compound; space group; method; E_f [eV per atom]
NaCaAs; Pnma, No. 62; r²SCAN+rVV10; -1.04